First-principles data

r2SCAN predicts that Ti3WRu2 (P4/mmm) has a bulk resistivity at room temperature of 11.2 micro-ohm cm.